{"compound": "unsupported (101) nanosheet comprising 6 cationic layers of t-ZrO2 (P42/nmc)", "system": "indexed on a 3.6 × 3.6 × 5.2 Å cell, bare, doped with 1 Si for Zr per 45 Å² cell, dopants in the outermost cation layer", "method": "one-shot HSE06 on r2SCAN+rVV10 orbitals and geometries", "remark": "not checked against measurements", "Si solution energy E_sol (α-cristobalite as source, monoclinic ZrO2 as by-product) [eV per Si]": 0.892}
{"compound": "unsupported (101) nanosheet comprising 6 cationic layers of t-Hf0.5Zr0.5O2 (P42/nmc)", "system": "indexed on a 3.6 × 3.6 × 5.2 Å cell, Hf and Zr in alternate planes, bare, doped with 1 Si for Hf per 45 Å² cell, dopants in the middle layers", "method": "LDA on r2SCAN+rVV10 geometries", "remark": "not checked against measurements", "Si solution energy E_sol (α-cristobalite as source, monoclinic HfO2 as by-product) [eV per Si]": 0.581, "magnitude of the change in the vacuum-level step ΔE_vac due to doping [eV]": 0.07}
{"compound": "a free-standing (101) film of 6 cation layers cut from tetragonal (P42/nmc) HfO2", "system": "indexed on a 3.6 × 3.6 × 5.2 Å cell, bare, doped with 1 Si for Hf per 45 Å² cell, dopants in the outermost cation layer", "method": "LDA on r2SCAN+rVV10 geometries", "remark": "not checked against measurements; the doped film is only metastable", "Si solution energy E_sol (α-cristobalite as source, monoclinic HfO2 as by-product) [eV per Si]": 0.685, "doping-induced change in the vacuum level difference (dopant-side surface minus opposite surface) [eV]": 0.12}